At the binary-encounter-Bethe (BEB) theory on Hartree-Fock orbitals with an ωB97M-V threshold level, gaseous SnCl2Br (name: bromodichlorotin) (remark: this method missed its lab check) shows a maximum total ionisation cross section by electron impact of 13.4 Å².
According to HSE06 ΔSCF on r2SCAN geometries, scandium substituting for silicon neighboring chlorine substituting for carbon in 4H-silicon carbide (4H polytype, charge -2, on the C site with 4 Si at 1.88 to 1.90 Å and the Si site with 4 C at 1.88 to 1.89 Å, atom: Si with 3 C at 1.85 to 1.86 Å and 3 Si at 2.43 to 2.51 Å, 2.6 Å from the defect) (remark: such values missed their lab check; the frozen core may make Si's shifts 10 to 20% too large) has a Si 2p binding energy shift with respect to the corresponding site in the pristine bulk of -1.70 eV and a ΔE_B(Si 2p) relative to the perfect-crystal Si site average of -1.68 eV.
According to r2SCAN with semicore states, a Zn atom (bonded to 4 O at 1.98 to 2.04 Å) in amorphous InZnO_x (In/Zn = 1/5) (pristine structure from quench run 6) (remark: such values missed their lab check; a learned potential made the glass) has a C_Q(⁶⁷Zn) of 15.8 MHz.
According to DFT (r2SCAN), Br trapped at a vacancy of Al in purple plague (AuAl2) in Fm-3m, #225 (remark: not checked against measurements; the lowest interstitial has a host atom off its site, which may take a high barrier to reach; in the undisturbed crystal it would dissolve less, bind to vacancies much more strongly and perhaps move faster) has a log10 of the vacancy-to-host-atom ratio at which half of the bromine is trapped at 100 °C of -34.0, a log10 of the vacancy-to-host-atom ratio at which half of the bromine is trapped at 400 °C of -18.7 and a log10 of the vacancy-to-host-atom ratio at which half of the bromine is trapped at 800 °C of -11.6.
At the hybrid DFT (HSE06) level, S on Si's site next to Sb on Si's site in diamond cubic Si in Fd-3m (in its lowest form at each charge) shows a (+1/0) charge transition level above the VBM at -1.5% hydrostatic volume change of 1.052 eV, a (+1/0) charge transition level above the VBM at +1.5% hydrostatic volume change of 1.072 eV, a charge transition level ε(+1/0) relative to the VBM at -2% biaxial strain in the (001) plane, most favorable defect orientation of 0.878 eV, a Fermi level above E_V at which the stable charge state changes between +1 and 0, for the lowest-energy defect orientation at -1% strain under uniaxial stress along [110] of 0.981 eV and a Fermi level above E_V at which the stable charge state changes between +1 and 0, for the lowest-energy defect orientation at +1% strain under uniaxial stress along [110] of 1.038 eV.
At the r2SCAN molecular dynamics level, a recoiling As atom in ordered In0.5Ga0.5As (zinc blende with CuAu ordering, recoil atom bonded to 2 Ga and 2 In, 144-atom cell, T = 0 K, recoil about 3° off [1-11], 5° away from the closest nearest-neighbour bond direction, passing 0.2 Å from the Ga atom 2.5 Å ahead, one MD trajectory, recoil energy 9.95 eV) shows a distance between the recoiling atom and its original site 7.46 fs into the recoil of 0.37 Å, a distance between the recoiling atom and its original site 9.8 fs into the recoil of 0.48 Å, a distance between the recoiling atom and its original site 12.27 fs into the recoil of 0.59 Å, a distance between the recoiling atom and its original site 18.07 fs into the recoil of 0.80 Å, a distance between the recoiling atom and its original site 28.89 fs into the recoil of 0.93 Å and a distance between the recoiling atom and its original site 39.48 fs into the recoil of 0.88 Å.
According to transition-state theory on rev-vdW-DF2//r2SCAN+rVV10, the ligand transfer F* + CCl4 → Cl* + CFCl3, which hands Cl to a top La atom (originally bonded to 9 F) on LaF3(0001) surface (surface area of 1.33 nm² per cell) (remark: r2SCAN+rVV10 missed its lab check on barriers; a lower path may exist; other bonds change too) has a log10(rate/s⁻¹) per free site, from the gas at 1 Torr and 150 °C of -12.3, a log10(rate/s⁻¹) per free site, from the gas at 1 Torr and 250 °C of -9.4, a log10(rate/s⁻¹) per free site, from the gas at 1 Torr and 350 °C of -7.5, a log10(k/s⁻¹) from the adsorbed state at 150 °C of -5.8, a log10(k/s⁻¹) from the adsorbed state at 250 °C of -2.1 and a log10(k/s⁻¹) from the adsorbed state at 350 °C of 0.3.
According to DD-PBE0, vacant O site in amorphous In–Zn oxide (In:Zn = 1:3) (mean over samples) (remark: a learned potential made the glass; not checked against measurements; some of its traps are shallow in r2SCAN, and may ionise in a larger cell) has an energy of the conduction band minimum relative to the (+2/0) transition level, between each charge state's most favourable site of -0.08 eV.
According to RPBE//rev-vdW-DF2, the reaction SiH3N(CH3)2* → N(CH3)2* + SiH3* on Si-terminated CoSi2(111) precovered with 3.6 N(CH3)2 per nm² (in-plane cell area 1.12 nm²) (remark: the barrier may be too high, as the path starts above the reactants' lowest state; the layer rearranges into a higher form than its reference, and a lower one may exist; the path may rise further; a lower path may have been missed; only an estimate, as no saddle converged; the reactant is unbound in this method, so this means little) has an E_a from the adsorbed reactant of 2.53 eV.
At the HSE06 at r2SCAN's lattice level, N on O's site next to Na on Zn's site in wurtzite ZnO in P63mc (charge -1, C3v symmetry, local vibrational mode: the highest of 2, 2-fold degenerate) (remark: its lab check passed, but had no case like this) shows a harmonic frequency of 627 cm-1.
At the hybrid DFT (HSE06) level, lithium substituting for gallium neighboring arsenic substituting for nitrogen in gallium nitride (GaN) (charge +1, spin 1/2, about C1 symmetry, nucleus: N with 1 Li at 1.89 Å and 3 Ga at 1.90 to 1.93 Å, 2.75 Å from the atom with the most spin) (remark: a lower, rearranged state exists) shows a principal component of A(¹⁴N) with the smallest absolute value of 17.6 MHz, a nitrogen-14 hyperfine interaction tensor eigenvalue with the middle absolute value of 17.6 MHz, a ¹⁴N hyperfine A-tensor eigenvalue with the largest absolute value of 42.4 MHz and a core contribution to A_iso(¹⁴N) of -8.16 MHz.
According to ωB97X-D3(BJ), the gas-phase protolysis TaCl5 + CH3SH → Ta(CH3S)Cl4 + HCl has an activation entropy ΔS‡ at 298 K and 1 bar for the singlet pathway from isolated reactants of -166.1 J/(mol K) and a ΔZPVE from the separated reactants to the singlet TS of -2.4 kJ mol⁻¹.
At the RPBE//rev-vdW-DF2 level, cleavage of AlF2* into AlF* + F* on a D0₂₃ ZrAl3(110) slab terminated by Al (remark: this method puts whole depositions too far uphill) shows a reaction energy E_rxn, non-interacting separate adsorbates of 0.29 eV.
At the transition-state theory on PBEsol level, a single Pd adatom at an A step (with a square microfacet) of Rh(111) (remark: the same calculation in r2SCAN+rVV10 missed its lab check on barriers) shows a terrace site-to-site jump frequency per path at 25 °C of 9.4e+09 s⁻¹ and a terrace site-to-site jump frequency per path at 100 °C of 2.6e+10 s⁻¹.
According to ωB97M-V//ωB97X-D3(BJ), gaseous Sb(SMe)3 (name: tris(methanethiolato)antimony) has a positive-ion energy change on relaxing from the neutral's geometry of -0.45 eV.
According to r2SCAN+rVV10//rev-vdW-DF2, the reaction SiClN(CH3)2* → SiN(CH3)2* + Cl* on Si-terminated MnP-type RhSi(011) (axes b < a < c) (remark: the same calculation in rev-vdW-DF2 missed its lab check) has an E_a from the adsorbed reactant of 0.74 eV.
According to DFT (r2SCAN), Co in the symmetric tilt Σ3(111)/[1-10] GB of fcc Ir (in the boundary plane on an Ir site, 1 solute per 0.77 nm²) (remark: this method missed its lab check) has a segregation energy relative to a substitutional site in bulk Ir (negative = favorable segregation) of -0.11 eV.
At the HISS + one-dimensional multiphonon theory with HSE06 coupling level, a hydrogen interstitial neighboring the germanium vacancy in zinc-blende Si0.5Ge0.5 in F-43m, #216 (ordered alloy, total magnetic moment 0 μB for q = -1 and 1 μB for q = -2) (remark: the same atoms are lower as another defect; the spin is unsure; a lower electronic state was found; such values missed their lab check badly, and real capture can be far faster) shows a direct multiphonon electron capture cross-section at room temperature, charge state -1 of 5.5e-16 cm².
At the HSE06 on r2SCAN geometries level, an O atom (bonded to 2 Ga and 1 Zn; 2.71 Å from the defect) at an O vacancy holding two H (charge +2; as one H on metal and a hydroxyl; the missing O was bonded to 1 Ga and 3 Zn; nearest metals Ga at 1.7 Å, Zn at 2.1 Å, Zn at 2.3 Å, Zn at 2.9 Å and Ga at 3.4 Å) in amorphous GaZnO_x (Ga/Zn = 1/2) (remark: such values missed their lab check; a learned potential made the glass) shows a ¹⁷O quadrupole coupling C_Q (eQV_zz/h) of 5.57 MHz.
According to LDA on r2SCAN+rVV10 geometries, a freestanding anatase-phase (I41/amd) TiO2 nanosheet with (101) faces and 6 cation layers (2×1 cell, bare, 1 Zr_Ti per 39 Å² cell, dopants in the second cation layer) (remark: the same calculation in r2SCAN+rVV10 missed its lab check) has a segregation energy from the film's middle (negative if favorable) of -0.058 eV per Zr.
According to r2SCAN+rVV10, fluorinated bixbyite Y2O3(111) (3.1 bridging F/nm²) after adsorption of 0.5 HF/nm² (surface area of 1.94 nm² per cell) has a mean net atomic charge (Bader) before modification, surface O that gains 1 added H neighbours of -1.46 e, a Q_Bader (mean, after modification) of surface O bonded to 1 added H of -1.36 e, an avg. O-Y back bond length, surface before modification, intact bonds, surface O with 1 added H of 2.209 Å and a mean O–Y back-bond length after modification, intact back bonds of surface O bonded to 1 added H of 2.444 Å.
According to r2SCAN+rVV10, a wurtzite-phase Al0.67Sc0.33N(0001) layer between two molybdenum (110) contacts held at the same potential (8 cation planes thick, ordered alloy with zigzag chains of the rarer cation, bcc Mo strained to fit the film, abrupt single-domain model, with Pt in place of the metal of the electrode's first plane at its top interface, polarized away from the top interface, planes counted from the interface that the polarization points away from) (remark: not checked against measurements; an electrode reconstructed) has a mean net Bader charge on the cations of cation layer 1 of 2.22 e, a mean net Bader charge on the cations of cation layer 2 of 2.23 e, a mean net Bader charge on the cations of cation layer 3 of 2.23 e, a mean net Bader charge on the cations of cation layer 4 of 2.23 e, a mean net Bader charge on the cations of cation layer 5 of 2.23 e and a mean net Bader charge on the cations of cation layer 6 of 2.23 e.
At the r2SCAN with HSE06 band edges level, platinum substituting for lead in macedonite (lead titanate) (growth conditions chosen to minimise the dopant's formation energy, chemical potentials of 0 eV (Pt) and -1.58 eV (Pb) referenced to the elements) (remark: a lower state may be missing; the defect may not keep this charge in a larger cell; not checked against measurements) shows a charge-state +4 formation energy (E_F at the VB maximum) of 1.70 eV.
At the hybrid DFT (HSE06) level, tungsten substituting for gallium in ordered Ga0.75Al0.25P in P-43m, #215 (alloy with ordered site occupancies) shows a highest stable defect charge state of 1 e and a minimum stable charge state of -1 e.
At the r2SCAN+rVV10 level, a slab model of the monoclinic ZrO2 (-111) surface (P21/c, free-standing, 6 cation layers) (bare, defects per 44 Å²: 2 La on Zr and 1 V_O, dopant position: cation layer 2 (surface = 1)) (remark: this method missed its lab check; includes a move of the O vacancy to the surface) shows a segregation energy E_seg relative to the centre of the film (negative if favourable) of -0.372 eV per La.
According to binary-encounter-Bethe (BEB) theory on G0W0 levels//ωB97X-D3(BJ), gaseous MoOF3 (name: trifluorooxomolybdenum) (remark: not checked against measurements) has a 70 eV total electron ionisation (EI) cross-section of 8.54 Å², a 100 eV total electron ionisation (EI) cross-section of 9.10 Å², a 200 eV total electron ionisation (EI) cross-section of 8.27 Å², a 500 eV total electron ionisation (EI) cross-section of 5.43 Å² and a 1000 eV total electron ionisation (EI) cross-section of 3.45 Å².
At the r2SCAN+rVV10//rev-vdW-DF2 level, SiH3N(CH3)2* → N(CH3)2* + SiH3* over CoSi(100) terminated by Co and Si, Cl precoverage 8.5 nm⁻² (in-plane cell area 1.17 nm²) (remark: the same calculation in rev-vdW-DF2 missed its lab check on clean surfaces' barriers; the surface itself rearranges; the layer rearranges into a higher form than its reference, and a lower one may exist; a lower path, on which other bonds change too, may exist; only an estimate, as no saddle converged; the slab's lower magnetic state isn't used) shows an E_a from the adsorbed reactant of 3.49 eV and a transition-state energy referenced to the vapour-phase reactant of 3.08 eV.
At the DFT (r2SCAN) level, Y on Zr's site in HfZrO4 in Pc (net spin 1 μB at charge 0 and 0 μB at charge -1) (remark: the same atoms are lower as another defect; from an extrapolated curve; such barriers missed their lab check, and real ones can be far lower) shows a classical electron capture barrier at charge 0 from the configuration coordinate diagram of 2.11 eV.
According to hybrid DFT (HSE06), an O vacancy near the SiO2 interface on the polar faces of 4H-SiC (model 3) (depth 3.2 Å in a-SiO2 from interface 1, on Si-face 4H-SiC (0001), site with 2 Si bonds) (remark: one site in one model; a metastable level; this method missed its lab check) has a vertical transition level for charge +2 to +1 above the VBM of 4H-SiC of 2.93 eV, a relaxation energy after the vertical transition from charge +2 to +1 of 2.19 eV and a mass-weighted displacement ΔQ between charge states +2 and +1 of 3.6 amu^½ Å.
According to r2SCAN with a full core hole, an O atom (neighbours Ga at 1.89 Å (which has 5 O), Ga at 1.97 Å (4 O), Zn at 2.05 Å (4 O), Zn at 2.11 Å (4 O)) in amorphous GaZnO_x (Ga/Zn = 1/1) (quenched, defect-free, sample ID 7, 1 eV broadening applied, energy calibrant: measured ZnO peak) (remark: such values missed their lab check; a learned potential made the glass) has an oxygen K-edge XAS onset (0.25 Mb cross-section threshold) of 532.68 eV, an absorption-weighted mean photon energy ⟨E⟩ at the O K edge from 528 to 548 eV of 538.67 eV, a location of the 1st of 3 maxima in the O K-edge absorption cross-section of 534.9 eV, an absorption peak position E_peak at the O K edge (peak 2 of 3) of 536.4 eV and an O K-edge XANES peak position (peak 3 of 3) of 538.9 eV.
At the ωB97M-V/C-PCM//B3LYP-D4 level, the aqueous-phase hydrolysis of the Nb-O linkage by water in the NbO(OH)2-ONbO(OH)2 cluster representing Nb2O5 (3 extra explicit H2O, pure water, hydrolysis reaction) (remark: this method missed its lab check; the metal has fewer neighbors than in many solids, so may react far more easily than its film; the metal may hold too few waters; ωB97M-V's barriers on metals are below measured ones; forms with a further bridge, which can be much lower, were left out) shows a maximum Gibbs energy rise from the reactants or any minimum to a later transition state at 25 °C of 50.3 kJ mol⁻¹ and a decadic logarithm of the Eyring–Polanyi rate per bond in s⁻¹ at 25 °C in neat water of 4.0.
According to hybrid DFT (HSE06), a Si atom (bonded to 1 H at 1.59 Å and 3 Si at 2.33 to 2.34 Å; bonded to the added H; 7.4 Å into the Si from the interface) at interstitial H (charge +1; 9.0 Å into the Si from the interface) in a stack of SiO2 layer on the (111) surface of silicon (remark: one small model of the interface) has an IAO atomic charge of silicon in the electronic ground state of 0.22 e.